Simulation summary

At the DD-PBE0 on HSE06 geometries level, a defect pair of scandium incorporated on the aluminum sublattice and calcium incorporated on the aluminum sublattice (Sc_Al–Ca_Al) in wurtzite aluminum nitride in P63mc, No. 186 (charge +1, spin 1, about Cs symmetry, nucleus: Sc with 4 N at 2.02 to 2.08 Å, part of the defect, 4.7 Å from the atom with the most spin) (remark: transition-metal guests' couplings missed their lab check) shows an a_iso(⁴⁵Sc) of -0.15 MHz and a b(⁴⁵Sc) (where A∥ = a + 2b) of 0.11 MHz.
At the r2SCAN meta-GGA level, N_As at the As core of the 90° Shockley partial dislocation in GaAs (gallium arsenide) in F-43m, No. 216 (Burgers vector 1/6⟨112⟩, line along ⟨110⟩, glide plane (111), core structure: glide set, with the double-period reconstruction, one defect per 16.0 Å of line) (remark: not checked against measurements) shows a (0/-2) transition level above the bulk valence band maximum for the defect at the dislocation core of 0.49 eV.
According to DFT (PBEsol), a kink in the A step (close-packed, with a square microfacet) on the (111) surface of Al in Fm-3m (unreconstructed, from the vicinal (9 7 13) surface with kinks 7.1 Å apart and terraces 9.5 Å wide) has a decrease in kink formation energy upon structural relaxation of 41 meV and a total coordination deficit per kink relative to the straight step (r_cut = 3.41 Å) of 1.
According to HSE06 ΔSCF on r2SCAN geometries, a defect pair of yttrium incorporated on the hafnium sublattice and scandium incorporated on the hafnium sublattice (Y_Hf–Sc_Hf) in monoclinic hafnium oxide (charge 0, atom: Y with 7 O at 2.17 to 2.36 Å, part of the defect) (remark: such values missed their lab check, which had only other elements) has an Y 3d XPS chemical shift vs. Y on the Hf site (q = -1) of 0.38 eV.